Calculated properties

| Compound | Case | Method | Remark | NQCC C_Q for ¹⁷O [MHz] |
|---|---|---|---|---|
| amorphous InGaZnO4 | O atom (bonded to 1 In and 2 Ga; to 1 In, 1 Ga and 1 Zn without the defect; 3.94 Å from the defect) at interstitial H (charge -1; as a hydroxyl; nearest metals Ga at 2.4 Å, Zn at 2.7 Å, In at 2.7 Å, Ga at 2.9 Å and Ga at 3.0 Å) | LAK on r2SCAN geometries | such values missed their lab check; a learned potential made the glass; metals trap two of the electrons, and in HSE06 such forms are almost never as stable as charge +1; includes a lasting rearrangement of the glass | 5.06 |